rev-vdW-DF2 predicts that the band of the antisymmetric deformation of CH3 bonded to C (2 modes per cell) at the reacting site after the step Si-H* + Si(nPr)(OMe)3 → Si-Si(nPr)(OMe)2* + MeOH on H-terminated Si(100)-(2×1) (one H per dimer atom) (cell covering 1.2 square nanometres) (remark: not checked against measurements; the product may have lower forms) has a per-cell infrared absorption intensity for light polarized normal to the surface of 3.3 km/mol.